Simulation summary

crystal & system & theory & remark & result \\
\hline
(110) surface of molybdenum carrying 3.6 F per nm² on the terrace & etch step *MoO + *F → MoOF(g) (the Mo is an adatom, and takes F from the terrace), 1.12 nm² supercell & transition-state theory on RPBE//r2SCAN+rVV10 & not checked against measurements; the products lie above the transition state & log10[k(25 °C)/s⁻¹] for crossing the barrier 9.3; log10[k(250 °C)/s⁻¹] for crossing the barrier 10.9; log10[k(600 °C)/s⁻¹] for crossing the barrier 11.7 \\
clean Si(001)-(2×1) with a single substitutional Ga in the top layer, at the nearest equivalent site not directly bonded to the reaction site & reaction GeH4(g) → GeH3* + H* (dissociative adsorption) at the two atoms of one dimer (bare Si and bare Si), 2.36 nm² supercell & transition-state theory on r2SCAN+rVV10 & this method missed its lab check on barriers & log10 k (s⁻¹) for barrier crossing from the adsorbed state, 800 °C 9.7; log10 k (s⁻¹) for barrier crossing from the adsorbed state, 1000 °C 10.0 \\
hydroxylated (0001) surface of α-Al$_2$O$_3$ with a bridging OH density of 15.3 nm⁻² & etch step *Al + *OH + HF(g) + NH3(g) → *Al-F + H2O(g) + NH3(g) (HF turning OH into H2O, with NH3 as the proton's relay), 1.37 nm² supercell & transition-state theory on HSE06-D3(BJ)//r2SCAN+rVV10 & not checked against measurements; a lower path may exist; a surface atom is also pulled from its site; the products lie above the transition state & log10 k (k in s⁻¹) at 25 °C, starting from the adsorbed state -18.6; log10 k (k in s⁻¹) at 250 °C, starting from the adsorbed state -5.7; log10 k (k in s⁻¹) at 600 °C, starting from the adsorbed state 1.1 \\
H-covered Si(001)-2×1 & reaction Ge2H6(g) + H* → GeH3* + GeH4(g) (exchange with a surface group; the molecule's Ge atom gives one of its own H atoms to the leaving group, and takes the surface's) at a surface Ge atom next to Si, 2.36 nm² cell & transition-state theory on r2SCAN+rVV10 & not checked against measurements & log10 k (s⁻¹) for barrier crossing from the adsorbed state, 800 °C 6.5 \\
hydroxylated α-cristobalite SiO$_2$(101) with 4.9 single silanols per nm² & reaction O-SiH3* + H2O2 → O-SiH2(OH)* + H2O (oxidant's insertion; following O-H* + SiH3(NiPr2) → O-SiH3* + HNiPr2; the grafted Si is bonded to one O of the surface), 1.63 nm² supercell & transition-state theory on rev-vdW-DF2//r2SCAN+rVV10 & not checked against measurements & log10(k/s⁻¹) from an intermediate at 300 °C -0.8; log10(k/s⁻¹) from an intermediate at 400 °C 1.0 \\
dimer-reconstructed Si(100)-(2×1) surface with each dimer atom capped by one Cl & etch step (*Ge)2SiCl2 → the surface without it + SiCl2(g) (SiCl2 leaving; once the site has reacted with 1 Cl2; Ge in place of three of the site's Si neighbours), 1.18 nm² supercell & transition-state theory on r2SCAN+rVV10 & this method missed its lab check on barriers; includes the strain of a crowded layer; the products lie above the transition state; the saddle may be that of another motion & log10[k(25 °C)/s⁻¹] for crossing the barrier -4.0; log10[k(250 °C)/s⁻¹] for crossing the barrier 3.9; log10[k(600 °C)/s⁻¹] for crossing the barrier 8.2 \\
otherwise pristine Si(001)-2×1 surface except for one C atom located just underneath the site & reaction H* + H* → H2(g) (recombinative desorption) at neighbouring atoms of two dimers in one row (Si-H and Si-H), 2.36 nm² supercell & transition-state theory on rev-vdW-DF2//r2SCAN+rVV10 & r2SCAN+rVV10 missed its lab check on barriers; a bare dimer is flat rather than buckled in some state; a state with two lone dangling bonds may have a lower, spin-polarized form & lg(k/s⁻¹) at 400 °C -4.2; lg(k/s⁻¹) at 600 °C -0.1; lg(k/s⁻¹) at 800 °C 2.5; lg(k/s⁻¹) at 1000 °C 4.3 \\
clean 2×1 surface of pseudomorphic Si$_{0.75}$Ge$_{0.25}$(001) with the Si in-plane lattice parameter (in-plane strain −1.0%) & reaction GeH4(g) → GeH3* + H* (dissociative adsorption) at the two atoms of one dimer (bare Ge and bare Ge), 2.36 nm² supercell & transition-state theory on HSE06-D3(BJ)//r2SCAN+rVV10 & r2SCAN+rVV10 missed its lab check on barriers; one random arrangement of the alloy & log10 k (s⁻¹) for barrier crossing from the adsorbed state, 800 °C 9.1; log10 k (s⁻¹) for barrier crossing from the adsorbed state, 1000 °C 9.6 \\
(0001) surface of rhenium carrying 1.0 Cl per nm² on the terrace & etch step *ReCl2 + *Cl → ReCl3(g) (the Re is an adatom, and takes Cl from the terrace), 1.05 nm² supercell & transition-state theory on RPBE//r2SCAN+rVV10 & not checked against measurements; a higher saddle may lie on the way; the products lie above the transition state & log10[k(25 °C)/s⁻¹] for crossing the barrier -1.3; log10[k(250 °C)/s⁻¹] for crossing the barrier 4.9; log10[k(600 °C)/s⁻¹] for crossing the barrier 8.1 \\
clean GaN(11-20) & reaction Si (adatom) + Ga (top layer) → Si (top layer) + Ga (adatom) (an adatom's exchange into the top layer), 1.14 nm² cell & transition-state theory on HSE06-D3(BJ)//r2SCAN+rVV10 & not checked against measurements; its electronic state is in doubt & lg(k/s⁻¹) at 700 °C 8.3; lg(k/s⁻¹) at 900 °C 9.1; lg(k/s⁻¹) at 1100 °C 9.6 \\
clean InP(110) surface & reaction AsH2C(CH3)3(g) → AsHC(CH3)3* + H* (dissociative adsorption; AsHC(CH3)3 goes to the In atom and H to the P atom) at two bonded surface atoms (bare In and bare P), cell area 1.47 nm² & transition-state theory on rev-vdW-DF2//r2SCAN+rVV10 & r2SCAN+rVV10 missed its lab check on barriers & log10 k for the surface reaction of the adsorbed reactant (k in s⁻¹, 400 °C) 5.5; log10 k for the surface reaction of the adsorbed reactant (k in s⁻¹, 550 °C) 6.9; log10 k for the surface reaction of the adsorbed reactant (k in s⁻¹, 700 °C) 7.8 \\
bare ZrO$_2$($\bar{1}$11) slab of the monoclinic polymorph & reaction HfCl4 → HfCl3* + Cl* (dissociative adsorption), 1.33 nm² supercell & transition-state theory on rev-vdW-DF2//r2SCAN+rVV10 & r2SCAN+rVV10 missed its lab check on barriers; a lower path may exist & log10 k (s⁻¹) for barrier crossing from the adsorbed state, 100 °C 1.9; log10 k (s⁻¹) for barrier crossing from the adsorbed state, 200 °C 4.1; log10 k (s⁻¹) for barrier crossing from the adsorbed state, 300 °C 5.6; log10 k (s⁻¹) for barrier crossing from the adsorbed state, 400 °C 6.6 \\
β-Si$_3$N$_4$(0001) slab capped with 6.0 NH$_2$/nm² and 6.0 NH/nm² & etch step (*N)2(*NH)Si(OCH3) + HF(g) + H2O(g) → (*N)2SiF(OCH3)···*NH2 + H2O(g) (HF adding across the Si-N back bond (to *NH), with H2O as the proton's relay), cell area 1.50 nm² & transition-state theory on HSE06-D3(BJ)//r2SCAN+rVV10 with a CCSD(T) cluster correction & r2SCAN+rVV10 missed its lab check on barriers; the products lie above the transition state & log₁₀ of the surface reaction rate constant k (s⁻¹) from the adsorbed state at 25 °C -9.4; log₁₀ of the surface reaction rate constant k (s⁻¹) from the adsorbed state at 250 °C -0.2; log₁₀ of the surface reaction rate constant k (s⁻¹) from the adsorbed state at 600 °C 4.7 \\
hydroxylated anatase TiO2(001), with 4.7 terminal OH per nm² & reaction O-TiCl3* + H2O → O-TiCl2(OH)* + HCl (co-reactant's ligand exchange; following O-H* + TiCl4 → O-TiCl3* + HCl; the grafted Ti is bonded to one O and one OH of the surface), 1.28 nm² cell & transition-state theory on rev-vdW-DF2//r2SCAN+rVV10 & r2SCAN+rVV10 missed its lab check on barriers; a higher saddle may lie on the way; the barrier may be largely the molecule's release from another site & log10 k (s⁻¹) for barrier crossing from the adsorbed state, 300 °C 5.5; log10 k (s⁻¹) for barrier crossing from the adsorbed state, 400 °C 6.5 \\
bare TiN film surface, (100) orientation & reaction Si2H6 → SiH3* + SiH3* (dissociative adsorption), 1.16 nm² supercell & transition-state theory on r2SCAN+rVV10 & this method missed its lab check on barriers & log10 k (s⁻¹) for barrier crossing from the adsorbed state, 100 °C 8.6; log10 k (s⁻¹) for barrier crossing from the adsorbed state, 200 °C 9.4; log10 k (s⁻¹) for barrier crossing from the adsorbed state, 300 °C 10.0; log10 k (s⁻¹) for barrier crossing from the adsorbed state, 400 °C 10.4 \\
H-passivated Si(001)-2×1, except at the reaction site, with a single subsurface As atom just below that site & reaction Cl* + H* → HCl(g) (recombinative desorption) at neighbouring atoms of two dimers in one row (Si-Cl and Si-H), 2.36 nm² supercell & transition-state theory on RPBE//r2SCAN+rVV10 & r2SCAN+rVV10 missed its lab check on barriers; the products lie above the transition state & lg(k/s⁻¹) at 400 °C 0.4; lg(k/s⁻¹) at 600 °C 3.3; lg(k/s⁻¹) at 800 °C 5.2; lg(k/s⁻¹) at 1000 °C 6.5 \\
adsorbate-free W(110) & reaction Cl* + H* → HCl (ligand's removal by adsorbed hydrogen; following HCl → Cl* + H*), 1.13 nm² supercell & transition-state theory on RPBE//r2SCAN+rVV10 & not checked against measurements; the products lie above the transition state & lg(k/s⁻¹) at 100 °C -14.4; lg(k/s⁻¹) at 200 °C -8.2; lg(k/s⁻¹) at 300 °C -4.1; lg(k/s⁻¹) at 400 °C -1.3 \\
bare Ru(0001) & reaction N2H4 → NH2* + NH2* (dissociative adsorption), 1.01 nm² cell & transition-state theory on rev-vdW-DF2//r2SCAN+rVV10 & r2SCAN+rVV10 missed its lab check on barriers & log10 k (s⁻¹) for barrier crossing from the adsorbed state, 100 °C 9.8; log10 k (s⁻¹) for barrier crossing from the adsorbed state, 200 °C 10.5; log10 k (s⁻¹) for barrier crossing from the adsorbed state, 300 °C 10.9; log10 k (s⁻¹) for barrier crossing from the adsorbed state, 400 °C 11.2 \\
bare amorphous HfO$_2$ surface & etch step *OH + *OH → *O + H2O(g) (H2O forming from OH and a neighbouring OH; once the site has reacted with 2 HF), 1.19 nm² supercell & transition-state theory on ωB97M-V//r2SCAN+rVV10 & not checked against measurements; one patch of a glass that a learned potential made; the initial surface may have a lower form; the products lie above the transition state & log10[k(25 °C)/s⁻¹] for crossing the barrier -13.8; log10[k(250 °C)/s⁻¹] for crossing the barrier -2.1; log10[k(600 °C)/s⁻¹] for crossing the barrier 4.1 \\
AlN(10$\bar{1}$0) with NH$_2$ on every surface Al and H on every surface N, one per atom & reaction N-H* + N-AlCl2* → (N)2AlCl* + HCl (later ligand exchange; following N-H* + AlCl3 → N-AlCl2* + HCl; the grafted Al is bonded to one N and two NH2 of the surface), 0.93 nm² supercell & transition-state theory on HSE06-D3(BJ)//r2SCAN+rVV10 & r2SCAN+rVV10 missed its lab check on barriers; may be largely strain; other bonds change too; the products lie above the transition state; the saddle may be that of another motion & lg(k/s⁻¹) at 100 °C -13.1; lg(k/s⁻¹) at 200 °C -7.5; lg(k/s⁻¹) at 300 °C -3.8; lg(k/s⁻¹) at 400 °C -1.3 \\
bare α-MoO3(010) & ligand transfer O* + Htfac → O-H* + tfac* (tfac = trifluoroacetylacetonate), which hands tfac to a top Mo atom (originally bonded to 6 O), 1.29 nm² cell & transition-state theory on rev-vdW-DF2//r2SCAN+rVV10 & not checked against measurements; a lower path may exist; the slab may be too thin & log10 k (k in s⁻¹) at 150 °C, starting from the adsorbed state -5.0; log10 k (k in s⁻¹) at 250 °C, starting from the adsorbed state -1.7; log10 k (k in s⁻¹) at 350 °C, starting from the adsorbed state 0.5 \\
clean Si(001)-(2×1) with a single substitutional P in the top layer, at the nearest equivalent site not directly bonded to the reaction site & reaction PH3(g) → PH2* + H* (dissociative adsorption) at the two atoms of one dimer (bare Si and bare Si), 2.36 nm² supercell & transition-state theory on RPBE//r2SCAN+rVV10 & r2SCAN+rVV10 missed its lab check on barriers; the adsorbed state is at another site & log10 k (s⁻¹) for barrier crossing from the adsorbed state, 400 °C 7.9; log10 k (s⁻¹) for barrier crossing from the adsorbed state, 600 °C 8.9; log10 k (s⁻¹) for barrier crossing from the adsorbed state, 800 °C 9.6; log10 k (s⁻¹) for barrier crossing from the adsorbed state, 1000 °C 10.1 \\
otherwise clean Ge(001)-2×1 & reaction GeH3* → GeH2* + H* (decomposition of an adsorbed fragment; the group's H moves to a surface Ge atom that is bonded to its site, and its Ge atom bonds to a surface Ge atom that is bonded to its site) at neighbouring atoms of two dimers in one row (Ge-GeH3 and Ge-H), 2.56 nm² cell & transition-state theory on RPBE//r2SCAN+rVV10 & r2SCAN+rVV10 missed its lab check on barriers; a state with two lone dangling bonds may have a lower, spin-polarized form & lg(k/s⁻¹) at 300 °C 7.3; lg(k/s⁻¹) at 400 °C 8.0; lg(k/s⁻¹) at 500 °C 8.6 \\
hydroxylated β-Ga2O3(010), with 5.8 terminal OH and 5.8 bridging OH per nm² & reaction O-GaMe2* → O-Ga(CH2)* + CH4 (hydrogen transfer between ligands; following O-H* + GaMe3 → O-GaMe2* + CH4; the grafted Ga is bonded to one O and one OH of the surface), 1.37 nm² cell & transition-state theory on RPBE//r2SCAN+rVV10 & not checked against measurements; a lower path may exist; other bonds change too & lg(k/s⁻¹) at 100 °C -19.4; lg(k/s⁻¹) at 200 °C -12.6; lg(k/s⁻¹) at 300 °C -8.1; lg(k/s⁻¹) at 400 °C -4.9 \\